Computed values

nickel platinum antimonide NiPtSb in P2_1/m, monoclinic / r²SCAN / mean Bader basin volume (Ni) 11.4 Å³ / mean Bader basin volume (Pt) 19.4 Å³ / mean Bader basin volume (Sb) 16.9 Å³
LiCuMnCl6 in P42nm / r²SCAN+U / energy above hull 32 meV/atom / density 2.85 g/cm³